Simulation summary

| formula | space group | case | theory | remark | result |
|---|---|---|---|---|---|
| freestanding nanosheet of polar Pmn2_1-phase HfO$_2$ with (110) faces and 5 cation layers | - | clean surfaces, biaxial strain ε = -3%, indices of the 3.4 × 5.1 × 3.8 Å bulk cell | r2SCAN+rVV10 | not checked against measurements | spacing between cation layers 1 and 2 (counted from the surface, mean of both faces) 2.910 Å; spacing between cation layers 2 and 3 (counted from the surface, mean of both faces) 2.957 Å |
| host Ga-O bond close to the interface of an amorphous HfO$_2$ film on amorphous InGaZnO$_4$ | - | 1.4 Å into the amorphous InGaZnO4 from interface 1, total charge 0, reaction: among the atoms of Ga-O + HF, a step that breaks Ga-O, In-O, In-O, In-O, In-F, In-O, In-O, Zn-O, Zn-O, O-Hf, O-Hf and Hf-O and forms Ga-F, Ga-O, Ga-O, Ga-O, In-O, In-O, In-O, In-O, Zn-O, O-Hf, Hf-O, Hf-O and Hf-H | DFT-r2SCAN | one path at one site in one model; a more direct path may be much lower; may include a change elsewhere in the stack; not checked against measurements | forward barrier 1.34 eV; reverse barrier 0.18 eV |
| Se-doped GaN (P63mc, 2.78% of N sites substituted, 1.2×10²¹ cm⁻³) | - | periodically doped with neutral impurities, r2SCAN cell parameters from before doping, excluding SOC | DFT-r2SCAN | the same calculation in HSE06 missed its lab check | rise of the absorption edge (undoped host with as many electrons in rigid bands) 1.526 eV; optical effective mass (undoped host with as many electrons in rigid bands) 0.463 m_e; unscreened plasma energy (undoped host with as many electrons in rigid bands) 1.91 eV |
| PH3 adsorbed on Al/Rh-terminated RhAl(110) | - | - | detailed balance with unit sticking on rev-vdW-DF2 | this method missed its lab check on binding energies | log10 of the desorption rate constant in s⁻¹ (200 °C) -0.3; log10 of the desorption rate constant in s⁻¹ (300 °C) 2.4; log10 of the desorption rate constant in s⁻¹ (400 °C) 4.3 |
| MFM capacitor at V = 0 (film: Pca21 Hf$_{0.5}$Zr$_{0.5}$O$_2$ (001), both electrodes: Mo (110)) | - | 8 cation planes thick, ordered alloy, bcc Mo strained to fit the film, abrupt single-domain model, polarization counted from cubic fluorite, polarized from bottom to top, with one O vacancy between cation planes 5 and 6 from the bottom, on a site that is threefold in the bulk, one per 79 Å², neutral cell | PBEsol on r2SCAN+rVV10 geometries | not checked against measurements; the defect is spread over several sites | vacancy formation energy (relative to O2 at 0 K, uncorrected) 6.13 eV |
| amorphous gallium-zinc oxide (1:1 Ga:Zn) | - | Ga atom (with a share of the trapped electrons; neighbours O at 1.80, 1.88 and 1.90 Å; nearest metal Zn at 2.56 Å; 1.65 Å from the defect) at an O vacancy (charge 0; the missing O was bonded to 1 Ga and 3 Zn; nearest metals Zn at 1.5 Å, Ga at 1.7 Å, Zn at 1.8 Å, Zn at 2.5 Å and Ga at 3.3 Å) | HSE06 ΔSCF on r2SCAN geometries | not checked against measurements; a learned potential made the glass | core-level Ga 2p binding-energy shift (relative to its element's mean in the defect-free film) -0.55 eV |
| gaseous GaBr3(SMe2) | - | name: tribromo(dimethyl sulfide)gallium | ωB97M-V without VV10//ωB97X-D3(BJ) | - | dipole moment 6.17 D |
| Pd5CdAs | P4/mmm | r2SCAN structure | LAK + Boltzmann transport with a constant relaxation time | the same calculation in r2SCAN missed its lab check on Hall coefficients for a constant mean free path; a component's sign depends on the scattering that is assumed | ordinary weak-field Hall coefficient at 295 K (negative if electron-like) (field along a) 1.39 ×10⁻¹⁰ m³/C; ordinary weak-field Hall coefficient at 295 K (negative if electron-like) (field along c) -0.705 ×10⁻¹⁰ m³/C; ordinary weak-field Hall coefficient at 295 K (negative if electron-like) (averaged over directions) 0.688 ×10⁻¹⁰ m³/C |
| gaseous MoCp2Cl2 | - | name: dichlorobis(cyclopentadienyl)molybdenum | ωB97M-V//ωB97X-D3(BJ) | - | Mo 4d share of the orbital emptied by vertical ionization 67 %; Cl 3p share of the orbital emptied by vertical ionization 15 %; C 2p share of the orbital emptied by vertical ionization 15 %; root-mean-square radius of the orbital emptied by vertical ionization 1.7 Å |
| layer of adsorbed I atoms on Ni/Si-terminated NiSi(010) (lattice parameters b < a < c) | - | surface cell area 1.16 nm² | harmonic free energies on rev-vdW-DF2 | not checked against measurements; rough, and ignores reactions | equilibrium coverage (200 °C, under 10 Pa of I2) 6.1 per nm²; equilibrium coverage (300 °C, under 10 Pa of I2) 6.1 per nm²; equilibrium coverage (400 °C, under 10 Pa of I2) 6.1 per nm² |
| NH2 adsorbed on Mo/Si-terminated tetragonal MoSi2(110) | - | - | RPBE//rev-vdW-DF2 | the same calculation in rev-vdW-DF2 missed its lab check | formation energy (against NH3(g) and H2(g)) -0.36 eV |
| gas-phase reaction Ir(acac)(C4H6) → Ir(acac) + butadiene | - | C4H6: butadiene, acac: acetylacetonato | PBE0-D3(BJ) | not checked against measurements | bond dissociation enthalpy at 298 K 410.5 kJ/mol; reaction entropy at 298 K and 1 bar 195 J/(mol K) |
| amorphous indium gallium zinc oxide with an atomic ratio of In:Ga:Zn = 1:3:6 | - | O atom (bonded to 1 In, 1 Ga and 1 Zn; 2.84 Å from the defect) at an O vacancy holding one H (charge -1; as H on metal; the missing O was bonded to 1 Ga and 2 Zn; nearest metals Ga at 1.5 Å, Zn at 1.7 Å, Zn at 1.8 Å, Zn at 2.7 Å and Ga at 3.3 Å) | LAK on r2SCAN geometries | such values missed their lab check; a learned potential made the glass; metals trap two of the electrons, and in HSE06 such forms are almost never as stable as charge +1 | quadrupole coupling C_Q of ¹⁷O 4.48 MHz |
| amorphous indium-gallium oxide (1:2 In:Ga) | - | In atom (neighbours O at 2.05, 2.05, 2.22, 2.27 and 2.27 Å; nearest metal Ga at 3.02 Å), quenched, defect-free, sample ID 2 | HSE06 ΔSCF on r2SCAN geometries | not checked against measurements; a learned potential made the glass | core-level In 3d binding-energy shift (relative to its element's mean in the defect-free film) 0.13 eV |
| gas-phase ion-pair formation e⁻ + TaF5(NHMe2) → TaF5⁻ + HNMe2⁺ + e⁻ | - | - | PBE0-D3(BJ)//ωB97X-D3(BJ) | not checked against measurements | thermochemical threshold energy at 0 K 8.37 eV |
| Ru(0001) with 1 ML of H in fcc hollow sites | - | reaction BuSH → SBu* + H* (by S-H scission; BuSH = butanethiol), 1.01 nm² periodic slab, gas held at 10 Pa | transition-state theory on rev-vdW-DF2//r2SCAN+rVV10 | this method missed its lab check on sticking probabilities | Arrhenius activation energy of the reaction from the adsorbed state (250 °C) 0.82 eV; log10 of the rate constant of the reaction from the adsorbed state in s⁻¹ (250 °C) 4.1; log10 of the reverse rate constant in s⁻¹ (250 °C) 12.1; log10 of the reaction probability per collision (250 °C) -8.4 |
| β-Si3N4(0001) with 6.0 NH2 and 6.0 NH per nm² | - | reaction N-H* + ZnEt2 → N-ZnEt* + C2H6 (first ligand exchange), 1.50 nm² cell | transition-state theory on HSE06-D3(BJ)//r2SCAN+rVV10 | r2SCAN+rVV10 missed its lab check on barriers | log10 of the rate of crossing the barrier in s⁻¹ (from the gas at 1 Torr, per free site, 100 °C) -6.0; log10 of the rate of crossing the barrier in s⁻¹ (from the gas at 1 Torr, per free site, 200 °C) -4.7; log10 of the rate of crossing the barrier in s⁻¹ (from the gas at 1 Torr, per free site, 300 °C) -3.8; log10 of the rate of crossing the barrier in s⁻¹ (from the gas at 1 Torr, per free site, 400 °C) -3.1; log10 of the rate constant of crossing the barrier in s⁻¹ (from the adsorbed state, 100 °C) -3.4; log10 of the rate constant of crossing the barrier in s⁻¹ (from the adsorbed state, 200 °C) 0.0 |
| substitutional S at the Ti site 1.0 Å below the Si-terminated C54-TiSi$_2$(111) surface | - | c > b > a cell setting, S does not stay on the site when relaxed | RPBE on rescaled rev-vdW-DF2 geometries | the same calculation in rev-vdW-DF2 missed its lab check on pure metals; the clean surface is partly reconstructed; metastable, as the impurity lies lower away from the site | substitution energy (S taken from gaseous H2S minus H2, Ti returned to solid Ti) 1.67 eV; segregation energy (from the like site 4.7 Å deep, negative if this site is favored) -2.54 eV |
| perovskite SrTiO3 with 1 Zr for Ti in 4 formula units | - | (001) film at -2% biaxial strain, space group P4 | DFT-PBEsol | not checked against measurements; for one orientation of the dopants | lowest zone-center optical phonon (20-atom cell, no LO-TO splitting) 61 cm-1; highest zone-center optical phonon (20-atom cell, no LO-TO splitting) 828 cm-1 |
| N$_2$H$_4$ adsorbed on the Ni(111) surface | - | - | rev-vdW-DF2 | this method missed its lab check | adsorption energy (negative if bound) -1.29 eV; formation energy (against NH3(g) and H2(g)) 0.61 eV |
| the reactant complex of the gas-phase protolysis TiI4 + N2H4 → Ti(NH2NH)I3 + HI | - | singlet | ωB97X-D3(BJ) | - | entropy at 298 K and 1 bar relative to the separated reactants -167.1 J/(mol K); total Hirshfeld charge on the first reactant's atoms -0.41 e |
| p(2×2) buckled-dimer reconstruction of clean Si(100) | - | gain peak (mostly the rock of CH3 bonded to N; the higher in wavenumber of 2 such) in the infrared difference spectrum (after less before, reacting groups only, field normal to the surface, 20 cm-1 line width) of the step SiMe3(NMe2) → SiMe3* + NMe2*, cell area 1.2 nm² | r2SCAN+rVV10 | the product may have lower forms | harmonic wavenumber 1293 cm-1 |
| Ge(100)-(2×1) with two H per dimer, one on each dimer atom | - | reaction Ge-H* + Ge2H6 → Ge-GeH2(GeH3)* + H2, 1.28 nm² supercell | optB88-vdW//r2SCAN+rVV10 | not checked against measurements | reaction energy (from the separated reactants to the adsorbed products) -0.80 eV; reaction energy (from the separated reactants to the separated products) -0.76 eV; desorption energy of the gaseous product 0.04 eV |
| amorphous SiO$_2$ with 4.1×10¹⁴ OH/cm² | - | reaction Ru(tmm)(CO)3 → Ru(tmm)(CO)2* + CO (Ru(tmm)(CO)3 = tricarbonyl(trimethylenemethane)ruthenium) at a full inhibitor layer of CF3COOH (bound by CF3COOH + OH* → C2O2F3* + H2O; 3.4 per nm²), 1.45 nm² supercell | r2SCAN+rVV10 | an unconfirmed saddle; one patch of a glass that a learned potential made; the slab has a lower form | reacting Ru-O distance at the transition state 3.29 Å; reacting Ru-C distance at the transition state 3.24 Å |